Computed values

When an In substitutional complexed with a Fe interstitial defect in diamond cubic silicon (space group Fd-3m, no. 227) (charge 0, spin 3/2, about C2v symmetry, nucleus: Si with 3 Si at 2.33 to 2.34 Å, 1 Fe at 2.45 Å and 1 In at 2.62 Å, 2.45 Å from the atom with the most spin, mean of 2 alike) is calculated with HSE06 (remark: the isotropic part lacks core polarization), the isotropic HFCC of ²⁹Si is 0.79 MHz and the ²⁹Si dipolar hyperfine coupling T (A∥ = a_iso + 2T) is -1.59 MHz.